compound, symmetry, method, remark, formation energy [eV/atom]
SnNa2GeBr6, "R3, #146", DFT-r2SCAN, doubtful: the cell's symmetry or starting geometry may have kept it from a lower structure, -1.2
Al4AsBi3, "R3m, #160", DFT-r2SCAN, -, -0.1
K2H2Se, "C2/c, #15", r2SCAN+SOC, -, -0.8
KRb2CsI4, "Cmmm, #65", DFT-PBEsol, -, -1.7
Mo4ZrTa, "F-43m, #216", MACE-MPA-0 (machine-learned potential), -, -0.1
Mg3VRh4, P4/mmm, DFT-r2SCAN, -, -0.6
TiNbSiGe3, "C2, #5", MS0, doubtful: it includes the strain energy of another functional's geometry, -0.4
Ag2CrO2, P-3m1, RPA@r2SCAN, -, -1.2
Bi4SSe3Te2, "R3m, #160", rVV10, -, -0.3
Al2SrSi2O8, "P-3, #147", DFT-r2SCAN, -, -3.3
Na2HOBr, "P21/m, #11", PBEsol+D3, -, -1.7
In4NAs2Bi, "I-4, #82", DFT-PBEsol, -, 0.0